Calculated properties

compound  space group  functional  enthalpy of formation [eV per atom]
HgZnSSe  R3m, No. 160  GGA-PBEsol  -0.4